## HoAsSe (Pnma), (100) surface
r2SCAN+rVV10 results
surface energy: 0.57 J/m2

## Mg<sub>4</sub>ZnSe<sub>5</sub>(100) surface (Cmc2<sub>1</sub>, #36)
r2SCAN+rVV10 results
surface energy: 0.53 J/m2